DFT results

1. orthorhombic Mn2SeSO8 [Amm2]: DFT-LDA magnetization M 0.83 μB/atom